Simulation summary

[r2SCAN] orthorhombic TiMn₆Al₆ (space group Imm2): volume = 15 Å³ per atom
[r2SCAN] orthorhombic Pd₃V₂S₈ (space group Pbam): volume = 19 Å³ per atom